Computed values

fluorinated monoclinic HfO2(001), with 7.6 bridging F per nm², recoil ejection of O from the surface, kick 25° from the outward normal at a random open azimuth to the O atom, which has 2 O-Hf bonds to the surface and lies 0.21 Å below the highest atom, 1.06 nm² cell at 0 K by r2SCAN molecular dynamics (remark: not checked against measurements; a weaker kick sends it skimming sideways, and might free it in the end) -> threshold recoil energy 12.8 eV, ratio of the threshold recoil energy to the frozen-atom removal energy 1.31
initially clean Al(110) with 2.2 F atoms added per nm², recoil ejection of F from the surface, outermost F atom with 1 F-Al bond to the surface, recoil along the outward surface normal, 0.90 nm² cell, 0 K by r2SCAN molecular dynamics (remark: this method missed its lab check on differences between elements' cohesive energies) -> threshold recoil energy 6.65 eV, ratio of the threshold recoil energy to the frozen-atom removal energy 1.21
adsorbate-free In0.5Ga0.5As(110), recoil ejection of Ga from the surface, gallium at a depth of 0.84 Å from the slab's highest atom, attached through 3 Ga–As bonds, recoiling perpendicularly outward, 0 K, 1.46 nm² cell by r2SCAN molecular dynamics (remark: not checked against measurements) -> threshold recoil energy 6.37 eV, ratio of the threshold recoil energy to the frozen-atom removal energy 1.09
slab of Si0.5Ge0.5(100)-(2×1) with each dimer atom capped by a single H and HF subsequently added at an areal density of 4.9 nm⁻², recoil ejection of H from the surface, H coordinated to 1 Ge of the surface, topmost atom 0.91 Å higher, H kicked straight out along the normal, lateral cell area 1.22 nm², 0 K by r2SCAN molecular dynamics (remark: not checked against measurements) -> threshold recoil energy 3.77 eV, ratio of the threshold recoil energy to the frozen-atom removal energy 1.10
rearranged form of amorphous InGaZnO4 with OH, then modified (OH replaced by Cl: 3.4 per nm²), recoil ejection of InCl from the surface, kick along the outward normal to the group InCl as a whole, which has 4 In-O bonds to the surface and whose In lies 1.89 Å below the highest atom, 1.16 nm² cell at 0 K by r2SCAN molecular dynamics (remark: not checked against measurements; may be off, as the trajectory didn't conserve energy well; it passes close to another atom; a learned potential made the glass; the threshold for a recoil of one of its atoms alone could be quite different) -> threshold recoil energy (at which the In leaves as InCl(OH)) 13.7 eV
initially bare Mo(110), then modified (added F: 3.6 per nm²), recoil ejection of Mo from the surface, kick along the outward normal to the Mo atom, which has 10 Mo-Mo and 1 Mo-F bonds to the surface and lies 1.43 Å below the highest atom, 0.84 nm² cell at 0 K by r2SCAN molecular dynamics (remark: this method missed its lab check on differences between elements' cohesive energies; it probably has to squeeze past another atom) -> threshold recoil energy 8.11 eV, ratio of the threshold recoil energy to the frozen-atom removal energy 1.13
bare diamond(100), with symmetric dimers (2×1), recoil ejection of C from the surface, kick along the outward normal to the C atom, which has 3 C-C bonds to the surface and is outermost, 1.01 nm² cell at 0 K by r2SCAN molecular dynamics (remark: this method missed its lab check on differences between elements' cohesive energies) -> threshold recoil energy 12.7 eV
initially bare cubic TaN(100), then modified (added F: 10.4 per nm²), recoil ejection of F from the surface, outermost F atom with 1 F-Ta bond to the surface, recoil along the outward surface normal, 0.77 nm² cell, 0 K by r2SCAN molecular dynamics (remark: not checked against measurements; r2SCAN probably overstates the slab's magnetism) -> threshold recoil energy 5.96 eV, ratio of the threshold recoil energy to the frozen-atom removal energy 1.01
initially clean Cu(111) with 9.1 O atoms added per nm², recoil ejection of Cu from the surface, outward normal kick, Cu site with 6 Cu-Cu and 2 Cu-O bonds to the surface, 0.75 Å down from the uppermost atom, 0.66 nm² surface cell at 0 K by r2SCAN molecular dynamics (remark: this method missed its lab check on differences between elements' cohesive energies; may be off, as the trajectory didn't conserve energy well) -> threshold recoil energy 7.61 eV, ratio of the threshold recoil energy to the frozen-atom removal energy 1.36
α-quartz SiO2(0001) with 9.7 geminal silanols per nm², then modified (added HF: 0.7 per nm²), recoil ejection of H2O from the surface, kick along the outward normal to the group H2O as a whole, which has no covalent bonds to the surface and whose O lies 0.68 Å below the highest atom, 1.44 nm² cell at 0 K by r2SCAN molecular dynamics (remark: not checked against measurements; may be off, as the trajectory didn't conserve energy well; the threshold for a recoil of one of its atoms alone could be quite different) -> threshold recoil energy 0.785 eV, ratio of the threshold recoil energy to the frozen-atom removal energy 1.01
TiN (100) (bare starting surface, added hydrogen coverage 1.4 nm⁻²), recoil ejection of TiH from the surface, TiH launched as a whole along the outward normal, its Ti having 5 bonds to surface N and lying 1.75 Å below the outermost atom, 0.71 nm² surface cell, T = 0 K by r2SCAN molecular dynamics (remark: not checked against measurements) -> threshold recoil energy 8.72 eV, ratio of the threshold recoil energy to the frozen-atom removal energy 1.02
H-passivated Si(100)-2×1 (one H on every dimer atom) after H-to-I exchange at an areal density of 6.8 nm⁻², recoil ejection of SiI from the surface, T = 0 K, supercell area 1.18 nm², outward normal recoil of the whole SiI species, with its Si atom 2.45 Å deeper than the topmost atom and 3 Si–Si bonds to the surface by r2SCAN molecular dynamics (remark: this method missed its lab check on differences between elements' cohesive energies; a weaker kick already tears the group apart; the threshold for a recoil of one of its atoms alone could be quite different) -> threshold recoil energy (at which the Si leaves as Si) 26.7 eV